DFT-PBEsol gives In₂GaAlN₄ [Cm, monoclinic] an average volume per atom of 13.0 Å³ per atom.